harmonic transition-state theory on RPBE//rev-vdW-DF2 predicts that the reaction Ru(EtCp)2* → Ru(cyclo[C(CH2CH2)CHCHCHCH])(EtCp)* + H* on Ru(10-11) has a log10 of the reverse rate coefficient in s⁻¹ per surface site at 300 °C, for unit coverages of the reacting species of -9.9 and a log10 of the reaction probability per incident gas molecule at 300 °C of -18.7.

r²SCAN+rVV10 predicts that a free-standing (100) film of 6 cation layers cut from polar orthorhombic (Pca21) Hf0.5Zr0.5O2 (polar axis c, Hf and Zr in alternate planes, with 1 × (O added as a peroxide) on each face per 26 Å² cell) (remark: not checked against measurements) has a ⟨q_Bader⟩ of cations in cation layer 1 (numbered from the surface that P points to) of 2.61 e, a ⟨q_Bader⟩ of cations in cation layer 2 (numbered from the surface that P points to) of 2.67 e, a ⟨q_Bader⟩ of cations in cation layer 3 (numbered from the surface that P points to) of 2.67 e, a ⟨q_Bader⟩ of cations in cation layer 4 (numbered from the surface that P points to) of 2.67 e, a ⟨q_Bader⟩ of cations in cation layer 5 (numbered from the surface that P points to) of 2.67 e and a ⟨q_Bader⟩ of cations in cation layer 6 (numbered from the surface that P points to) of 2.62 e.

CCSD(T)//ωB97X-D3(BJ) predicts that the removal of CH3 from gaseous C2H5Cl to leave CH2Cl (parent molecule: chloroethane) (remark: not checked against measurements) has a bond dissociation energy D_0 of 3.76 eV.

PBEsol gives substitutional S (Rh site) at the 1/2⟨110⟩ dislocation of 60° character in Rh (Fm-3m, #225) (Burgers vector b = 1/2⟨110⟩, ξ = ⟨110⟩, glide on (111), linear defect density of 1 per 8.0 Å) (remark: the same calculation in r2SCAN missed its lab check in other metals) a dislocation binding energy E_b (E_b > 0 means attraction) of 0.88 eV.

HSE06-D3(BJ)//r²SCAN+rVV10 predicts that the reaction SiH3CH3(g) → SiH2CH3* + H* (dissociative adsorption) at the two atoms of one dimer (bare Si and bare Si) on clean Si(001)-2×1, strained by +3.0% in its plane (2.51 nm² cell) (remark: r2SCAN+rVV10 missed its lab check on barriers) has an activation barrier relative to the adsorbed state of 0.27 eV, an E_TS relative to separated reactants of -0.45 eV, a reverse barrier of 2.00 eV and an overall reaction barrier, maximum energy rise from any state to a subsequent state of 0.27 eV.

harmonic transition-state theory on RPBE//rev-vdW-DF2 predicts that the reaction CH3NH* → CH3* + NH* on Ni(111) has a log10 of the forward rate coefficient in s⁻¹ at 200 °C of 0.0, a log10 of the forward rate coefficient in s⁻¹ at 300 °C of 2.3, a log10 of the forward rate coefficient in s⁻¹ at 400 °C of 3.9 and a log10 of the reverse rate coefficient in s⁻¹ per surface site at 300 °C, for unit coverages of the reacting species of -0.2.

r2SCAN gives interstitial H in rhombohedral AlLaO3 (R-3c, #167) (charge +1, C1 symmetry, local vibrational mode: the highest of 3, mainly a stretch of O-H) (remark: rough, as the stretch pulls hard on its neighbours) a harmonic wavenumber ν̃ of 3289 cm⁻¹, a wavenumber ν̃ in the harmonic approximation for ²H on the defect's H site of 2398 cm⁻¹ and a harmonic wavenumber after ¹⁶O → ¹⁸O isotopic substitution of one oxygen atom 0.98 Å from the defect's hydrogen of 3278 cm⁻¹.

ωB97X-D3(BJ) gives gaseous CoCp(N2) (name: (cyclopentadienyl)(dinitrogen)cobalt) a vibrational zero-point energy of 2.508 eV.

LC-ωPBE-D3(BJ)/SMD//B3LYP-D4 predicts that Si–O scission in SiGe oxide by F⁻(aq) (cluster model: Si(OH)3-OGe(OH)3) (3 added explicit waters, c(etchant) = 1 mol/L, along the associative path) (remark: this method missed its lab check) has a ΔG‡ at 25 °C (maximum rise in G from the reactants or any prior minimum) of 62.7 kJ/mol and a log10 k (Eyring, per bond, k in s⁻¹, 25 °C, 1 M etchant) of 1.8.

RPBE//r²SCAN+rVV10 gives the reaction In* + 3 HCl(g) + 2 NH3(g) → In vacancy holding 3 H + InCl3(NH3)2(g) at a top In atom (originally bonded to 5 O) on clean bixbyite In2O3(111) (in-plane supercell area: 1.78 nm2) (remark: not checked against measurements) an overall reaction energy, normalised to the number of atoms removed of -3.10 eV.

LAK on r²SCAN geometries predicts that an O atom (neighbours Ga at 1.82 Å (which has 4 O), Zn at 1.87 Å (4 O), Zn at 1.98 Å (4 O); 2.62 Å from the defect) at interstitial H (charge 0; as H on metal; nearest metals Zn at 1.8 Å, Zn at 1.8 Å, Zn at 3.4 Å, Zn at 3.4 Å and Ga at 3.5 Å) in InGaZnO4 (amorphous, low density, 5.53 g/cm³) (remark: a learned potential made the glass; this form is never the stable one in HSE06) has a ¹⁷O a_iso of -27.6 MHz, a principal ¹⁷O HFCC (smallest in magnitude) of -14.2 MHz, an intermediate-magnitude principal value of the ¹⁷O hyperfine tensor of -14.3 MHz and a principal ¹⁷O hyperfine coupling constant of largest magnitude of -54.2 MHz.

r²SCAN with semicore states gives an O atom (bonded to 2 In and 1 Ga at 1.84 to 2.15 Å) (the higher in coupling of 2 such) in amorphous In-Ga-Zn-O (In:Ga:Zn = 3:1:1) (non-defective cell, melt-quench realization 2) (remark: such values missed their lab check; a learned potential made the glass) a nuclear quadrupole coupling constant C_Q of ¹⁷O of 4.18 MHz.